Computed values

1. slab model of the orthorhombic Pca21 Hf0.5Zr0.5O2 (101) surface (free-standing, 4 cation layers), polarized along c, alternating planes of hafnium and zirconium, F⁻ attached to the positive face and fluorine substituted for oxygen on the negative face, 1 of each per 37 Å²: LDA on r2SCAN+rVV10 geometries (remark: not checked against measurements; the bare film is only metastable) energy change from the bare film (per pair of charges put on the faces, taking up HF and giving off H2O, negative if favorable) -3.420 eV
2. slab model of the orthorhombic Pca21 ZrO2 (101) surface (free-standing, 8 cation layers), polar axis [001], 3 added O (peroxo) per side per 37 Å² cell: PBEsol on r2SCAN+rVV10 geometries (remark: not checked against measurements; includes the effect of the field from its faces' net charge; the bare film is only metastable) energy change from the bare film (per O added as a peroxide, taking up O2, negative if favorable) 0.125 eV
3. a free-standing (101) film of 5 cation layers cut from tetragonal (P42/nmc) HfO2, indexed on a 3.6 × 3.6 × 5.2 Å cell, with 1 H2O taken up on each face per 45 Å² cell: one-shot HSE06 on r2SCAN+rVV10 orbitals and geometries (remark: the same calculation in r2SCAN+rVV10 missed its lab check; the bare film is only metastable) energy change from the bare film (per H2O taken up, negative if favorable) -1.664 eV